Simulation summary

CuIr2Sr2Si3(010) surface (Amm2, No. 38), d_slab = 10.5 Å by HSE06 => density of states within about 0.2 eV of the Fermi level 0.423 states/eV per atom
B2 GaCo (Pm-3m, No. 221), Fe at the Ga position (Fe_{Ga}), 1-in-16 replacement by PET-OMat-S (machine-learned potential) => substitution energy 0.30 eV
BiAu, slab cut parallel to the (110) plane, thickness ≈ 10 Å, Pd substituted for the outermost Au by r2SCAN => work function 4.30 eV
ZnCdMgTe3 (Imm2, No. 44) by r2SCAN => electron effective mass 0.14 electron masses